Simulation summary

formula, symmetry, functional, mean distance from the W site to its 7 nearest neighbours [Å]
HfTiW2Si4, Pm, PBEsol, 2.545